crystal  space group  system  method  remark  surface energy γ [J m-2]
Ga2Ca5As6 (120) surface  Pbam, no. 55  -  r2SCAN+rVV10  perhaps lowered by a distortion  1.00
BiAsS3  Pnma  (610) surface  r²SCAN  -  0.17
Ni6SnSi  P4/mmm  (111) surface  r²SCAN  -  1.96
YSrLiS3 (301) surface  Pnma, no. 62  -  r²SCAN  -  0.68
WTaB2 (111) surface  Amm2, no. 38  -  r²SCAN  -  2.76
InAl2N3  Cmc21  (310) surface  DFT-LDA  -  2.13
Pt3Ge2 (130) surface  Cmcm, no. 63  -  r²SCAN  -  1.03
Ge5Te6  C2/m  (010) surface  r²SCAN  -  0.15
LiLa2RuO6  P21/c  (011) surface  r²SCAN  -  0.97
SnHgTl2Te4 (321) surface  I-42m, no. 121  -  r2SCAN+rVV10  -  0.38
PbIn2ZnP4 (105) surface  I-42m, no. 121  -  r²SCAN  perhaps lowered by a distortion  0.76
Ir3SmB2 (10-11) surface  P6/mmm, no. 191  -  r²SCAN  -  1.83
CsSbI4 (10-1) surface  C2/c, no. 15  -  r2SCAN+rVV10  -  0.21
V3Mn4Al  Pmmm  (010) surface  r²SCAN  -  2.16
Ni2Si3 (10-11) surface  P63/mmc, no. 194  no spin  r²SCAN  -  1.75
RuIr5  Cmmm  (010) surface  r²SCAN  -  3.09